Ir diffusion in bulk hcp Ru
functional: RPBE
remark: the same calculation in r2SCAN missed its lab check
energy of the substitutional Ir above the most stable state of Ir there: 0.00 eV
energy of the pair of substitutional Ir and a vacancy on Ru sites above the most stable state of Ir there: 2.62 eV